Computed values

Formula  Space group  Case  Functional  Remark  Result  experiment
cubic ordered Hg$_{0.75}$Cd$_{0.25}$Te  P$\bar{4}$3m, No. 215  -  r²SCAN  without LO-TO splitting  highest optical phonon frequency at Γ 140 cm-1  -
tetragonal Mg$_{2}$Zr$_{2}$Cd  I4/mmm, No. 139  -  WC  -  volume 21.3 Å³ per atom  -
monoclinic Li$_{2}$CdSiSe$_{3}$Te  Cm, No. 8  -  r2SCAN+D3(BJ)  -  calculated minimum direct energy gap 2.023 eV  -
tetragonal K$_{2}$BeGeTe$_{4}$  I$\bar{4}$, No. 82  (001) biaxial strain, ε = +1%  r²SCAN  -  lowest zone-centre optic mode frequency (negative when imaginary) 36.01 cm-1; mean clamped-ion dielectric constant 6.788; long-wavelength index of refraction (isotropic average) 2.605  -
CoNiSi2  Pmn21  -  GGA-PBEsol  -  formation energy per atom -0.62 eV/atom  -
tetragonal Si$_{7}$C  P$\bar{4}$m2, No. 115  at 10 gigapascals  GGA-PBEsol  -  electronic DOS in a window of about ±0.2 eV centered on the Fermi energy 0.079 states/eV per atom  -
orthorhombic Na$_{2}$CuAs  Cmcm, No. 63  -  HSE  -  volume 21.2 Å³ per atom  -
cubic TiIr  Pm$\bar{3}$m, No. 221  -  GGA-PBEsol  -  calculated E$_{g}$ 0.00 eV  TiIr (phase not stated): band gap = 0 eV (a metal, no gap)
tetragonal Pd$_{2}$AuCu  P4/mmm, No. 123  -  HSE  -  formation energy per atom -0.16 eV/atom  -
LaMn₂AlGaSi  P4mm  -  PBEsol+SOC  -  calculated E$_{g}$ 0.00 eV  -
RbBa2TaO5  Immm  -  GGA-PBEsol  -  volume 17.5 Å³ per atom  -
trigonal Cs$_{3}$F$_{2}$Br  P$\bar{3}$m1, No. 164  (10$\bar{1}$0) biaxial strain, ε = -1.5%  GGA-PBEsol  -  total (electronic + ionic) dielectric constant 8.7  -
CoIr2Si6  P-3m1  -  GGA-PBEsol  -  electrical resistivity at 300 K 22.9 uOhm cm  -
tetragonal MgLa$_{2}$SiO$_{6}$  I4/m, No. 87  -  GGA-PBEsol  without LO-TO splitting  highest optical phonon frequency at Γ 759 cm-1  -
tetragonal KGaGeSe$_{4}$  I$\bar{4}$, No. 82  -  HSE  -  electron effective mass 0.39 m₀  -
CsZn₄BiAs₂  P4/mmm  under 1.5 GPa  GGA-PBEsol  -  volume 23.4 Å³ per atom  -
monoclinic InAl$_{3}$Ga$_{3}$P$_{4}$Sb$_{3}$  Cm, No. 8  -  r2SCAN+rVV10  -  formation energy per atom -0.36 eV/atom  -
monoclinic KZrNO$_{5}$  C2/c, No. 15  -  DD-RSH-CAM  -  calculated minimum direct energy gap 6.373 eV  -
tetragonal Ge$_{2}$C  I4$_{1}$/amd, No. 141  -  LAK  -  electronic DOS in a window of about ±0.2 eV centered on the Fermi energy 0.062 states/eV per atom  -
tetragonal Ba$_{2}$SeH$_{2}$  I4/mmm, No. 139  -  HSE  -  elastic constant C$_{33}$ 63.09 GPa; elastic constant C$_{44}$ 12.24 GPa; ν$_{H}$ 0.290; polycrystalline longitudinal sound velocity 3.470 km/s; aggregate shear-wave velocity V$_{S}$ 1.887 km/s; θ$_{D}$ from elastic constants 216.5 K  -
tetragonal TiGeTe  P4/nmm, No. 129  lattice parameters set to HfGeTe values  GGA-PBEsol  -  nearest-neighbor distance averaged over all atoms 2.811 Å; mean distance d$_{avg}$ of the 9 nearest atoms from the Ti site 2.908 Å  -
hexagonal ZrPtGe  P$\bar{6}$m2, No. 187  -  PET-OMat-S (machine-learned potential)  -  formation energy per atom -0.94 eV/atom  -
tetragonal RuAu  P4/nmm, No. 129  -  WC  -  calculated E$_{g}$ 0.00 eV  -
zinc-blende MgSe  F-43m  +2.25% biaxial strain in the (111) plane  PBEsol+D3  -  calculated E$_{g}$ 2.40 eV  unstrained MgSe (zinc blende, F-43m): band gap = 4.05 eV (300 K)
CaLaIr2Sn2  P4mm  -  GGA-PBEsol  -  volume 23.3 Å³ per atom  -
triclinic ordered Ba$_{0.5}$Ca$_{0.5}$Se$_{0.5}$S$_{0.5}$  P1, No. 1  -  HSE  doubtful  electron effective mass 0.41 m₀  -
orthorhombic ScMoN$_{3}$  Ama2, No. 40  (100) biaxial strain, ε = +4.5%  MACE-MPA-0 (machine-learned potential)  -  lowest zone-centre optic mode frequency (negative when imaginary) -92.59 cm-1  -
In2O3  R3m  -  r²SCAN  -  calculated E$_{g}$ 1.09 eV  In2O3 (Ia-3): band gap = 2.7 eV
rhombohedral B$_{2}$Ga$_{2}$Al$_{3}$Sb$_{7}$  R3m, No. 160  -  PET-OMat-S (machine-learned potential)  -  formation energy per atom 0.15 eV/atom  -
monoclinic CaZnIn  C2/m, No. 12  -  r2SCAN+SOC  -  volume 23.7 Å³ per atom  -
tetragonal CaHgC$_{4}$N$_{4}$S$_{4}$  I$\bar{4}$, No. 82  -  r2SCAN+SOC  -  calculated minimum direct energy gap 2.791 eV  -
HfZr2Co6Sn3  Immm  -  rVV10  doubtful: it includes the strain energy of another functional's geometry  formation energy per atom -0.36 eV/atom  -